Simulation summary

crystal; symmetry; method; remark; orientationally averaged effective hole mass (harmonic average) [mₑ]
orthorhombic NaH2N; -; PBEsol+D3(BJ); -; 2.190
Pb2HfSnO6; P4/mmm; DFT (PBEsol); doubtful; 1.661